V_O with added N near the a-La2O3/a-HfO2 interface, 0.5 Å into the a-HfO2 from interface 1 / HSE06 (remark: one site in one model; a metastable level; this method missed its lab check) / (0/-1) charge transition level above the VBM of amorphous La2O3 1.42 eV
V_O with added H near the a-La2O3/a-SiO2 interface, 6.0 Å into the a-SiO2 from interface 1 / r2SCAN (remark: one site in one model; the passivant doesn't stay bonded at the defect; includes a wider rearrangement of the stack; its depth differs with its charge; the same calculation in HSE06 missed its lab check) / (+3/+1) charge transition level above the VBM of amorphous La2O3 0.97 eV